Simulation summary

rhombohedral PbZnTe2 in R-3m, #166 was studied in PBE+SOC, where its atomic volume equals 29.8 Å3/atom. hexagonal Lu3NiGa5 in P-62m, #189 (-1% [0001] uniaxial strain) was studied in MACE-MPA-0 (machine-learned potential), where its atomic volume equals 18.4 Å3/atom. monoclinic CuIn2Al3O8 in Cm, #8 (ε_biax = -1.5% in the (001) plane) was studied in LDA, where its maximum first-shell bond length around oxygen equals 2.100 angstrom and its lattice strain Δd/d_0 of the (001) planes equals 1.699 %. rhombohedral Al2PAs in R3m, #160 (ε_biax = -2.4% in the (0001) plane) was studied in GGA-PBEsol, where its elastic strain energy equals 14.10 meV/atom and its avg. in-plane stress (+ = tension) equals -4.420 GPa. InGaPBi in Pmm2 was studied in GGA-PBEsol, where its ρ_calc equals 6.253 g/cc, its nearest-neighbor distance averaged over all atoms equals 2.547 angstrom, its lattice parameter a equals 4.212 angstrom, its unit-cell parameter b equals 4.319 angstrom, its cell parameter along the c axis equals 6.196 angstrom and its mean distance d_avg of the 4 nearest atoms from the Bi site equals 2.766 angstrom. cubic perovskite SrNbO3 in Pm-3m, #221 was studied in CHGNet 0.3.0 (machine-learned potential), where its speed of sound (longitudinal, polycrystalline) equals 6.476 km s⁻¹, its aggregate shear-wave velocity V_S equals 3.123 km s⁻¹ and its elastic Debye temperature θ_D equals 437.2 K. monoclinic Ga2Cd3SnO8 in Cm, #8 was studied in r²SCAN, where its ρ_calc equals 6.714 g/cc, its nearest-neighbor distance averaged over all atoms equals 2.034 angstrom, its lattice parameter a equals 18.50 angstrom, its unit-cell parameter b equals 3.130 angstrom, its cell parameter along the c axis equals 6.266 angstrom and its conventional unit cell angle β equals 99.51 degrees. Within GGA-PBE, monoclinic AlTaO4 in C2/m, #12 (ε_biax = -2.4% in the (001) plane) is found to have a harmonic mean of the directional hole effective masses of 2.554 mₑ, an elastic strain energy of 17.08 meV/atom and an avg. in-plane stress (+ = tension) of -9.858 GPa.